Computed values

## Al2WV3C2 (P63/mmc)
r²SCAN results
average surface energy γ_avg of the Wulff particle: 2.49 J m⁻²
area fraction of the dominant facet family in the Wulff shape: 46 %
ECS flatness: 1
elongation of the equilibrium crystal shape: 1.16
sphericity of the Wulff shape: 0.93
formation energy E_f of 5 nm NPs: -0.225 eV per atom

## Ag2HgGeTe2S2 (C2)
r²SCAN+rVV10 results
formation energy per atom: -0.2 eV per atom

## Ga17ZnNb36C18 (P-6m2)
r²SCAN results
shear modulus: 111 GPa
E: 278 GPa

## tetragonal pentamolybdenum trisilicide (I4/mcm), (210) facet
GGA-PBEsol results
surface formation energy: 2.8 J m⁻²

## Ni8Pd3As4 (Fm-3m)
GGA-PBEsol results
shear modulus: 68 GPa
E: 183 GPa

## Ag3NSeO3 (R3c), interstitial Cu
the study of a defect (r²SCAN, against HSE06's band edges) results
defect formation energy (DFE) with E_F at the center of the band gap, under defect-favoring growth conditions: 1.18 eV
interstitial formation energy at mid-gap (elemental reference): 0.59 eV

## SnBaNa (Imm2)
r²SCAN+rVV10 results
volume: 34 Å³ per atom

## Zr2O (Pbcn), (101) facet
r²SCAN results
vacuum work function: 3.1 eV

## CuGeON (Pmc21)
HSE06 results
formation energy per atom: -0.6 eV per atom

## ZrCaGeO5 (P-1)
PBE0 results
formation energy per atom: -2.9 eV per atom

## SnCd2Y (P4/mmm)
r²SCAN results
volume: 24 Å³ per atom

## IrHoSr2O6 (C2/m), V_O^0
r²SCAN results
remark: 4f moments left out
total magnetic moment change ΔM upon vacancy formation: 0.00 μ_B

## LaAl5 (P6/mmm)
r²SCAN, from the Fermi surface results
mean plasma frequency: 5.88 eV

## Pt5ScSi (P4/mmm)
r²SCAN results
theoretical density: 15.89 g/cm3
energy relative to competing phases: -26 meV atom⁻¹
E_coh: 6.32 eV per atom
density of states at the Fermi level: 0.31 per eV per atom

## Hg7Pt2Cs3 (I4/mmm)
r²SCAN+rVV10 results
incompressibility: 30 GPa

## MoTmO4F (P21/c)
HSE06 results
remark: 4f moments left out
magnetization M: 0.0 μ_B/atom

## GaSnO4B (Pnma)
r²SCAN results
magnetization M: 0.0 μ_B/atom

## ZnCo2Ge2 (P-3m1)
r²SCAN results
magnetization M: 0.0 μ_B/atom

## In5P3Te3 (Pmm2)
r²SCAN+rVV10 results
incompressibility: 46 GPa

## A15 V3As (Pm-3n), (221) surface
r²SCAN results
vacuum work function: 4.0 eV

## IrSnSe (Pbca), (001) facet
r²SCAN results
vacuum work function: 4.6 eV

## Bi8Pd4Ca3 (Pbam), Ag_i
r²SCAN+rVV10 results
binding energy of a single interstitial Ag atom: -1.01 eV
V(host + one Ag atom) − V(host): 21.2 Å³
net cell magnetic moment change ΔM for one added Ag atom: 0.00 μ_B

## Pd4Ca2As3 (P-62m)
r²SCAN results
volume: 19 Å³ per atom

## Y2CaO4 (Cmcm)
the study of doping limits (r²SCAN, against HSE06's band edges) results
n-type dopability limit below the conduction-band minimum (CBM): -0.19 eV
p-type doping limit above the VBM: 1.87 eV